Q: What does DFT-r2SCAN give for Au_Ti in tetragonal SrTiO3 (q = -3) (remark: such values missed their lab check, which had only other elements)?
A: The initial-state Sr 3d binding-energy shift from the perfect crystal (mean over 2 atoms 2.9 Å from the defect's centre) is -0.18 eV, the initial-state Ti 2p binding-energy shift from the perfect crystal (mean over 2 atoms 3.3 Å from the defect's centre) is -0.33 eV, the initial-state Sr 3d binding-energy shift from the perfect crystal (mean over 3 atoms 3.5 Å from the defect's centre) is -0.18 eV, the initial-state Ti 2p binding-energy shift from the perfect crystal (mean over 2 atoms 4.0 Å from the defect's centre) is -0.70 eV and the initial-state Ti 2p binding-energy shift from the perfect crystal (mean over 2 atoms 4.6 Å from the defect's centre) is -0.71 eV.